{"compound": "Ti3MoSi4", "space_group": "No. 47", "system": "(001) biaxial strain, ε = +3%", "method": "SOGGA", "average volume per atom [Å³ per atom]": 14.4}
{"compound": "C32H22O2", "space_group": "No. 14", "method": "LDA", "remark": "doubtful", "average electron effective mass [m_0]": 1.89}